[DFT (r2SCAN)] TaNbN2 (P-6m2), (11-20) surface, 7.4 Å film (remark: doubtful: it includes the strain energy of another functional's geometry): surface energy γ = 3.3 J/m²